{"formula": "monoclinic PtAuAg2 (010)", "sg": "C2/m", "case": "t_film = 8.5 Å", "xc": "r2SCAN+SOC", "remark": "doubtful: it includes the strain energy of another functional's geometry", "E_surf [J/m2]": 1.32}
{"formula": "RuNi5Al6", "sg": "Cmmm", "case": "(010) surface, 18.4 Å film", "xc": "r2SCAN", "E_surf [J/m2]": 1.84}
{"formula": "tetragonal CsK2AsO4 (100)", "sg": "I-42m", "case": "t_film = 6.4 Å", "xc": "PBEsol", "E_surf [J/m2]": 0.28}
{"formula": "tetragonal Na4SnSe4 (101)", "sg": "P-421c", "case": "t_film = 10.8 Å", "xc": "PET-MAD-S 1.6 (machine-learned potential)", "E_surf [J/m2]": 0.28}
{"formula": "tetragonal Ta4VMo (101)", "sg": "P4/mmm", "case": "t_film = 12.1 Å", "xc": "r2SCAN+SOC", "remark": "doubtful: it includes the strain energy of another functional's geometry", "E_surf [J/m2]": 3.06}
{"formula": "hexagonal Au3Ag (0001)", "sg": "P63/mmc", "case": "t_film = 9.6 Å", "xc": "HSE06", "remark": "doubtful: it includes the strain energy of another functional's geometry", "E_surf [J/m2]": 0.77}
{"formula": "hexagonal CaVB4 (11-20)", "sg": "P6/mmm", "case": "t_film = 9.1 Å", "xc": "r2SCAN+rVV10", "remark": "doubtful: it includes the strain energy of another functional's geometry", "E_surf [J/m2]": 2.30}
{"formula": "tetragonal magnesium tin nitride (MgSnN2)", "sg": "I-42d", "case": "(110)-oriented surface, t_film = 5.1 Å", "xc": "TPSS", "remark": "doubtful: it includes the strain energy of another functional's geometry", "E_surf [J/m2]": 1.70}
{"formula": "hexagonal NaGeP (11-20)", "sg": "P63mc", "case": "t_film = 10.9 Å", "xc": "PBEsol", "E_surf [J/m2]": 0.74}
{"formula": "tetragonal NbCuAl (100)", "sg": "I4mm", "case": "t_film = 5.7 Å", "xc": "PBEsol", "E_surf [J/m2]": 2.32}
{"formula": "trigonal niobium subcarbide (Nb2C)", "sg": "P-3m1", "case": "(10-10)-oriented surface, t_film = 13.5 Å", "xc": "PBEsol", "E_surf [J/m2]": 3.35}
{"formula": "BaSr2Zn4", "sg": "Immm", "case": "(100) surface, 6.6 Å film", "xc": "PET-OMat-S (machine-learned potential)", "E_surf [J/m2]": 0.43}
{"formula": "tetragonal YNi4Sb2 (100)", "sg": "P42/mnm", "case": "t_film = 3.7 Å", "xc": "PBEsol", "E_surf [J/m2]": 1.55}
{"formula": "tetragonal MoCo3Al2 (110)", "sg": "P4/mmm", "case": "t_film = 3.9 Å", "xc": "EAM (force field)", "E_surf [J/m2]": 1.69}
{"formula": "VRuAg2", "sg": "P4/nmm", "case": "(100) surface, 8.8 Å film", "xc": "r2SCAN", "E_surf [J/m2]": 1.83}
{"formula": "orthorhombic YGa4 (100)", "sg": "Imma", "case": "t_film = 6.6 Å", "xc": "r2SCAN", "E_surf [J/m2]": 0.86}